Crystal	Symmetry	Method	Remark	Result
trigonal LiTl2GaF6	P-3m1	SevenNet-l3i5 (machine-learned potential)	-	elastic constant C11 41.46 GPa; elastic constant C12 22.49 GPa; elastic constant C13 5.99 GPa; elastic constant C33 70.69 GPa; elastic constant C44 -3.23 GPa
rhombohedral Mg4RhPd2Au	R-3m	PET-OMat-S (machine-learned potential)	doubtful: the cell is unstable against strain in DFT	elastic constant C11 155.4 GPa; elastic constant C12 77.98 GPa; elastic constant C13 55.08 GPa; elastic constant C33 171.8 GPa; elastic constant C44 15.89 GPa
tetragonal SbGaO2Se	P4mm	MACE-MPA-0 (machine-learned potential)	-	elastic constant C11 126.9 GPa; elastic constant C12 94.94 GPa; elastic constant C13 45.10 GPa; elastic constant C33 120.2 GPa; elastic constant C44 -2.32 GPa
NaAg2AsO4	I-42m	GGA-PBEsol	-	elastic constant C11 79.21 GPa; elastic constant C12 55.75 GPa; elastic constant C13 67.13 GPa; elastic constant C33 100.5 GPa; elastic constant C44 -1.72 GPa
trigonal Pd3AgCuAu3In4	P3m1	SevenNet-0 (machine-learned potential)	-	elastic constant C11 118.5 GPa; elastic constant C12 127.6 GPa; elastic constant C13 87.84 GPa; elastic constant C33 127.8 GPa; elastic constant C44 1.66 GPa; highest zone-centre vibration of the computed cell 157.1 cm⁻¹
tetragonal InSn5GaBi	P4/mmm	MACE-MPA-0 (machine-learned potential)	doubtful: it relaxed to a cell whose proportions differ from the given one's by over 8%	elastic constant C11 44.93 GPa; elastic constant C12 46.30 GPa; elastic constant C13 43.33 GPa; elastic constant C33 47.00 GPa; elastic constant C44 11.49 GPa; highest zone-centre vibration of the computed cell 99.19 cm⁻¹
tetragonal ZnIn8	I4/mmm	PET-OMAD-S (machine-learned potential)	-	elastic constant C11 51.79 GPa; elastic constant C12 35.30 GPa; elastic constant C13 41.36 GPa; elastic constant C33 39.66 GPa; elastic constant C44 11.69 GPa
rhombohedral Pd2SnPbF12	R-3m	SevenNet-l3i5 (machine-learned potential)	-	elastic constant C11 47.61 GPa; elastic constant C12 58.30 GPa; elastic constant C13 40.31 GPa; elastic constant C33 108.9 GPa; elastic constant C44 12.14 GPa; highest zone-centre vibration of the computed cell 557.2 cm⁻¹
ZrO2	P42/nmc	r²SCAN	-	elastic constant C11 378.6 GPa; elastic constant C12 227.8 GPa; elastic constant C13 64.41 GPa; elastic constant C33 302.8 GPa; elastic constant C44 29.71 GPa
tetragonal ordered NiZr0.25Ti0.75	I4/mmm	SevenNet-l3i5 (machine-learned potential)	-	elastic constant C11 170.0 GPa; elastic constant C12 145.1 GPa; elastic constant C13 126.1 GPa; elastic constant C33 143.6 GPa; elastic constant C44 -58.11 GPa; highest zone-centre vibration of the computed cell 275.3 cm⁻¹
tetragonal CsPb2F5	I4/mmm	SevenNet-l3i5 (machine-learned potential)	-	elastic constant C11 82.18 GPa; elastic constant C12 32.52 GPa; elastic constant C13 -0.17 GPa; elastic constant C33 10.15 GPa; elastic constant C44 -5.94 GPa
cubic MgRhCuSn	F-43m	SevenNet-l3i5 (machine-learned potential)	-	elastic constant C11 103.1 GPa; elastic constant C12 112.5 GPa; elastic constant C44 36.26 GPa
tetragonal CaTaGe	P4/nmm	PET-OMat-S (machine-learned potential)	-	elastic constant C11 103.2 GPa; elastic constant C12 104.6 GPa; elastic constant C13 30.75 GPa; elastic constant C33 89.41 GPa; elastic constant C44 42.59 GPa
rhombohedral Nb6Ru7	R-3m	SevenNet-l3i5 (machine-learned potential)	-	elastic constant C11 241.2 GPa; elastic constant C12 238.8 GPa; elastic constant C13 187.0 GPa; elastic constant C33 280.0 GPa; elastic constant C44 -8.21 GPa
BaMg2AgIn	I4mm	PET-OMat-S (machine-learned potential)	-	elastic constant C11 32.18 GPa; elastic constant C12 33.19 GPa; elastic constant C13 30.48 GPa; elastic constant C33 37.63 GPa; elastic constant C44 16.61 GPa
MgPb2HgSe4	I-42m	PET-OMat-S (machine-learned potential)	doubtful: the cell is unstable against strain in DFT	elastic constant C11 39.12 GPa; elastic constant C12 31.32 GPa; elastic constant C13 32.63 GPa; elastic constant C33 45.63 GPa; elastic constant C44 -13.49 GPa
trigonal TiNi3Zn2	P-3m1	PET-OMat-S (machine-learned potential)	-	elastic constant C11 249.3 GPa; elastic constant C12 123.2 GPa; elastic constant C13 89.42 GPa; elastic constant C33 286.3 GPa; elastic constant C44 28.85 GPa
Rb2MoWBr12	R-3m	PET-OMat-S (machine-learned potential)	-	elastic constant C11 5.68 GPa; elastic constant C12 5.65 GPa; elastic constant C13 4.90 GPa; elastic constant C33 14.95 GPa; elastic constant C44 3.11 GPa; highest zone-centre vibration of the computed cell 220.1 cm⁻¹
hexagonal Sc3Sn2Si3	P-62m	PET-OMAD-S (machine-learned potential)	-	elastic constant C11 70.17 GPa; elastic constant C12 122.8 GPa; elastic constant C13 47.95 GPa; elastic constant C33 139.2 GPa; elastic constant C44 47.83 GPa; highest zone-centre vibration of the computed cell 327.5 cm⁻¹
tetragonal ScAlGe	P4/nmm	PET-MAD-S 1.6 (machine-learned potential)	-	elastic constant C11 149.2 GPa; elastic constant C12 80.08 GPa; elastic constant C13 31.27 GPa; elastic constant C33 165.2 GPa; elastic constant C44 -7.68 GPa
hexagonal LaZnAsN	P6_3mc	PET-OMAD-S (machine-learned potential)	-	elastic constant C11 89.34 GPa; elastic constant C12 94.38 GPa; elastic constant C13 50.17 GPa; elastic constant C33 50.71 GPa; elastic constant C44 24.17 GPa
rhombohedral Hf4Zr3Ti3Cu2	R-3m	PET-OMAD-S (machine-learned potential)	-	elastic constant C11 64.83 GPa; elastic constant C12 114.6 GPa; elastic constant C13 90.32 GPa; elastic constant C33 151.9 GPa; elastic constant C44 -34.84 GPa; highest zone-centre vibration of the computed cell 277.9 cm⁻¹
cubic ScF3	-	r²SCAN	doubtful: two programs disagree under PBEsol	elastic constant C11 259.4 GPa; elastic constant C12 17.82 GPa; elastic constant C44 18.45 GPa
hexagonal La3IrSn3Ge2	P-62m	PET-OMat-S (machine-learned potential)	-	elastic constant C11 68.85 GPa; elastic constant C12 81.60 GPa; elastic constant C13 45.20 GPa; elastic constant C33 122.5 GPa; elastic constant C44 31.05 GPa
LuBiO4	I41/a	CHGNet 0.3.0 (machine-learned potential)	doubtful: the cell is unstable against strain in DFT	elastic constant C11 206.3 GPa; elastic constant C12 86.85 GPa; elastic constant C13 68.11 GPa; elastic constant C33 194.9 GPa; elastic constant C44 -13.12 GPa
cubic CoAgAl2	Fm-3m	EAM (force field)	-	elastic constant C11 25.36 GPa; elastic constant C12 79.58 GPa; elastic constant C44 27.17 GPa
tetragonal Lu2GeTe	I-42d	GGA-PBEsol	-	elastic constant C11 41.27 GPa; elastic constant C12 46.10 GPa; elastic constant C13 42.98 GPa; elastic constant C33 55.30 GPa; elastic constant C44 2.57 GPa
tetragonal WCo2Pt	I-4m2	EAM (force field)	-	elastic constant C11 178.2 GPa; elastic constant C12 247.0 GPa; elastic constant C13 212.2 GPa; elastic constant C33 318.0 GPa; elastic constant C44 94.78 GPa
tetragonal Ta3Ni4	I4/mmm	EAM (force field)	doubtful: it relaxed to a cell whose proportions differ from the given one's by over 8%	elastic constant C11 122.4 GPa; elastic constant C12 144.4 GPa; elastic constant C13 117.2 GPa; elastic constant C33 168.7 GPa; elastic constant C44 64.61 GPa
rhombohedral TiNb5Ge3	R3	PET-OMat-S (machine-learned potential)	-	elastic constant C11 191.8 GPa; elastic constant C12 111.7 GPa; elastic constant C13 105.2 GPa; elastic constant C33 249.3 GPa; elastic constant C44 44.33 GPa
tetragonal Cd3SnSe4	I-42m	GGA-PBEsol	doubtful: the cell is unstable against strain in DFT	elastic constant C11 54.31 GPa; elastic constant C12 43.24 GPa; elastic constant C13 42.67 GPa; elastic constant C33 53.83 GPa; elastic constant C44 -6.97 GPa
tetragonal Ti4Pd4Au3	I4/mmm	EAM (force field)	doubtful: it relaxed to a cell whose proportions differ from the given one's by over 8%	elastic constant C11 146.8 GPa; elastic constant C12 149.2 GPa; elastic constant C13 142.1 GPa; elastic constant C33 149.4 GPa; elastic constant C44 67.62 GPa